Calculated properties

Within r2SCAN meta-GGA, La3GaGe (Pmmn) is found to have a mean interband ε2 from 800 to 2500 nm of 35. Within r2SCAN+rVV10, triclinic C15H13ClN2O2S (P-1, #2) is found to have a mean Bader charge (C) of 0.23 e, a mean Bader charge (H) of 0.14 e, a mean Bader charge (O) of -1.18 e, a mean Bader charge (N) of -1.32 e, a mean Bader charge (S) of -0.01 e and a mean Bader charge (Cl) of -0.22 e. triclinic BaAg5S4 (P-1, #2) was studied in HSE06 hybrid DFT, where its sizes of the largest moments within atomic spheres (S) equals 0.21 μB and its sizes of the largest moments within atomic spheres (Ag) equals 0.11 μB. Within r2SCAN+rVV10, monoclinic Cs2BeP2Se6 (C2/c, #15) is found to have a nearest neighbours (P–Se) of 2.15 Å, a nearest neighbours (Be–Se) of 2.26 Å and a nearest neighbours (Cs–Se) of 3.62 Å.